Calculated properties

Crystal & Space group & Functional & Crystal density [g cm⁻³] & Mean distance to the closest neighbouring atom [angstrom] & Length of lattice vector a [angstrom] & c-axis length [angstrom] & Average distance from the Zn site to its 12 nearest neighbors [angstrom] \\
\hline
zirconium zinc carbide (Zr5Zn2C3) & #166 & r²SCAN & 6.333 & 2.435 & 3.326 & 51.16 & 3.169 \\